Simulation summary

G0W0 from r2SCAN predicts that NaSbBr6 (R-3, rhombohedral) has a calculated band gap by G0W0 of 2.79 eV.